{"formula": "reaction Mo((CH3)3CN)2Cl2(g) + 4 (CH3)3CNH2(g) → Mo(s) + 6 HCN(g) + 18 CH3(g) + 2 HCl(g)", "xc": "optB88-vdW//rev-vdW-DF2", "remark": "this method missed its lab check, putting depositions too far uphill", "ΔE_elec of reaction [eV]": 46.61, "reaction Gibbs energy at 200 °C with all gaseous species at partial pressures of 1 bar [eV]": 26.85, "reaction Gibbs energy at 300 °C with all gaseous species at partial pressures of 1 bar [eV]": 23.43, "reaction Gibbs energy at 400 °C with all gaseous species at partial pressures of 1 bar [eV]": 20.02}